We ran rev-vdW-DF2 on MoH2(EtCp)2 adsorbed on Mo(110) precovered with 9.1 NH per nm² (1.75 nm² cell) (remark: the layer rearranges into a higher form than its reference, and a lower one may exist; an adsorbate's ring lies on the surface, and has nearly left its metal; the layer has a lower arrangement that the search missed) and found that its shortest molybdenum-molybdenum bond from adsorbate to surface is 2.62 Å, its d$_{min}$(C–Mo), adsorbate C to surface Mo is 2.22 Å, its d$_{min}$(H–Mo), adsorbate H to surface Mo is 1.96 Å, its largest C-C bond length inside the adsorbate is 1.53 Å, its longest Mo-C bond length in the adsorbate is 2.39 Å and its longest Mo-H bond length in the adsorbate is 1.90 Å.